Simulation summary

[r²SCAN] MgSc6Cu5 [Cmmm, no. 65], Sc_Cu^{×} center (site 3 of 3), 36-atom cell, μ_i = μ_i(pure element): formation enthalpy = 1.69 eV
[rMS-RPBEl] D022 vanadium trialuminide, Ru_Al center (site 2 of 2), on 1 of 27 sublattice sites (remark: doubtful: it includes the strain energy of another functional's geometry): ΔE_sub = 0.59 eV
[optB88-vdW] Sc5AuCu4 [P4/mmm, no. 123] (remark: doubtful: it includes the strain energy of another functional's geometry): heat of formation = -0.45 eV atom⁻¹
[r²SCAN] CdHgZnS3 [P3m1], neutral F interstitial, 24-atom cell: computed widest DOS gap near the Fermi level E_F = 1.073 eV, computed gap between the highest occupied and lowest unoccupied levels = 0.000 eV
[HSE06] BaCuSn [C2/m, no. 12]: density of states within about 0.2 eV of the Fermi energy = 0.495 states/eV per atom
[r2SCAN+rVV10] Co6Pd [I4/mmm, no. 139], (100) facet, film thickness 6.3 Å: density of states within about 0.2 eV of the Fermi energy = 0.889 states/eV per atom, spin polarisation near the Fermi level = -71.06 %, largest local magnetic moment (spin contribution) = 2.127 μB
[HSE06] chalcopyrite BeSiN2 [I-42d]: lattice parameter along the a axis = 4.040 Å, c = 8.102 Å, volumetric mass density = 3.271 g cm⁻³, mean nearest-neighbour distance = 1.745 Å, average distance between Si and its 4 nearest neighbours = 1.738 Å; vs experiment: BeSiN2 (wurtzite, P63mc): density = 3.12 g/cm³ (pycnometric)
[WC] TiCo3 [I4/mmm, no. 139], (100) facet, film thickness 3.6 Å (remark: doubtful): density of states within about 0.2 eV of the Fermi energy = 1.546 states/eV per atom, spin polarisation near the Fermi level = -48.70 %, largest local magnetic moment (spin contribution) = 1.183 μB